At the DFT-PBEsol level, La<sub>2</sub>OPt<sub>2</sub>Y<sub>2</sub> (I4/mmm) shows a bulk modulus K of 97 GPa. At the DFT-PBEsol level, TiTaNb (I4mm) shows a bulk modulus K of 158 GPa. At the PET-OMat-S (machine-learned potential) level, Zn5AgSi (P4/mmm) shows a bulk modulus K of 73 GPa. At the DFT (r2SCAN) level, AlInO<sub>3</sub> (R-3) shows a bulk modulus K of 211 GPa. According to PET-OMAD-S (machine-learned potential), In<sub>3</sub>N<sub>6</sub>Sc<sub>2</sub>Y (C2/m) has a bulk modulus K of 178 GPa. At the PET-MAD-S 1.6 (machine-learned potential) level, ordered InTe<sub>0.75</sub>S<sub>0.25</sub> (Pm) (remark: doubtful: it relaxed to a cell whose proportions differ from the given one's by over 8%) shows a bulk modulus K of 24 GPa. According to DFT-PBEsol, Pt3Au2 (P-3m1) has a bulk modulus K of 238 GPa. At the DFT-PBEsol level, HfTiGe2 (R-3m) shows a bulk modulus K of 122 GPa. According to PET-OMAD-S (machine-learned potential), Ga4AlN5 (R3m) has a bulk modulus K of 183 GPa. According to DFT-PBEsol, ordered Mg<sub>0.75</sub>Hg<sub>0.25</sub>S (P-43m) has a bulk modulus K of 59 GPa. At the PET-OMat-S (machine-learned potential) level, ordered Mg<sub>0.25</sub>Hg<sub>0.75</sub>Se<sub>0.25</sub>Te<sub>0.75</sub> (R3m) shows a bulk modulus K of 35 GPa. At the DFT-PBEsol level, CrReNi8 (P4/m) shows a bulk modulus K of 263 GPa. At the PET-OMat-S (machine-learned potential) level, ordered PbSe<sub>0.2</sub>Te<sub>0.8</sub> (C2/m) shows a bulk modulus K of 36 GPa. According to MACE-MPA-0 (machine-learned potential), Ge<sub>2</sub>O<sub>3</sub> (P2<sub>1</sub>/c) has a bulk modulus K of 97 GPa. According to hybrid DFT (HSE06), TaV2C2 (R-3m) has a bulk modulus K of 274 GPa. According to DFT-PBEsol, Al<sub>4</sub>BInSb<sub>6</sub> (P3m1) has a bulk modulus K of 55 GPa.